{"formula": "bare W(110)", "case": "reaction Si(OH)(OtBu)3 → Si(OtBu)3* + OH* (Si(OH)(OtBu)3 = tris(tert-butoxy)(hydroxy)silane) at a full inhibitor layer of (dimethylamino)trimethylsilane (bound by SiMe3(NMe2) → SiC5H14N* + ½ H2; 2.0 per nm²), 1.48 nm² cell", "xc": "r2SCAN+rVV10", "remark": "not checked against measurements; an unconfirmed saddle; its electronic state is in doubt", "saddle-point energy relative to the isolated reactants [eV]": 2.48, "activation barrier from the adsorbed state [eV]": 3.33, "change in transition-state energy on inhibition, inhibited minus uninhibited, most favourable site on each surface [eV]": 4.44}
{"formula": "hydroxylated monoclinic HfO2(-111) surface with 2.3 terminal and 2.3 bridging OH groups per nm²", "case": "reaction RuCp2 → Ru(C5H5)* + C5H5* (RuCp2 = bis(cyclopentadienyl)ruthenium), A = 1.31 nm² per cell", "xc": "HSE06-D3(BJ)//r2SCAN+rVV10", "remark": "r2SCAN+rVV10 missed its lab check on barriers", "saddle-point energy relative to the isolated reactants [eV]": 1.12}